crystal & space group & theory & result \\
\hline
SrCa$_2$Pd$_7$Pt$_2$ & No. 166 & DFT (r2SCAN) & density of states at the Fermi level with spin-orbit coupling 0.83 per eV per atom \\
CaIrZnGe & No. 160 & DFT (r2SCAN) & density of states at the Fermi level with spin-orbit coupling 0.36 per eV per atom \\
Y$_5$Ir$_2$Ga & No. 140 & DFT (r2SCAN) & density of states at the Fermi level with spin-orbit coupling 0.81 per eV per atom \\
YNiIr2B & P4/mmm & DFT (r2SCAN) & density of states at the Fermi level with spin-orbit coupling 0.15 per eV per atom; spin-orbit-corrected cohesive energy E$_{coh}$ 6.15 eV/atom \\
BiSbAs$_2$ & No. 6 & r2SCAN+rVV10 & density of states at the Fermi level with spin-orbit coupling 0.09 per eV per atom \\
Ba$_4$La$_3$YTe$_8$ & No. 166 & r2SCAN+rVV10 & density of states at the Fermi level with spin-orbit coupling 0.48 per eV per atom \\
FeCuSb & No. 129 & DFT (r2SCAN) & density of states at the Fermi level with spin-orbit coupling 0.39 per eV per atom \\
AuRh$_2$Te$_4$ & No. 12 & DFT (r2SCAN) & density of states at the Fermi level with spin-orbit coupling 0.29 per eV per atom \\
Hf$_2$Zr$_{13}$ & No. 2 & DFT (r2SCAN) & density of states at the Fermi level with spin-orbit coupling 0.84 per eV per atom; spin-orbit-corrected cohesive energy E$_{coh}$ 5.62 eV/atom \\
Y$_2$PdAu$_3$ & No. 25 & DFT (r2SCAN) & density of states at the Fermi level with spin-orbit coupling 0.51 per eV per atom \\
Ag2AuTe2 & C2/m & r2SCAN+rVV10 & density of states at the Fermi level with spin-orbit coupling 0.31 per eV per atom \\
LaMgSn$_6$ & No. 123 & DFT (r2SCAN) & density of states at the Fermi level with spin-orbit coupling 0.47 per eV per atom \\
Ni$_5$AuAl$_6$ & No. 65 & DFT (r2SCAN) & density of states at the Fermi level with spin-orbit coupling 0.34 per eV per atom \\
Y$_2$PtGe$_3$ & No. 69 & DFT (r2SCAN) & density of states at the Fermi level with spin-orbit coupling 0.43 per eV per atom \\
La2TaRh3Ge4 & P-4m2 & DFT (r2SCAN) & density of states at the Fermi level with spin-orbit coupling 0.65 per eV per atom \\
AgAu$_6$Zn$_2$ & No. 12 & DFT (r2SCAN) & density of states at the Fermi level with spin-orbit coupling 0.27 per eV per atom \\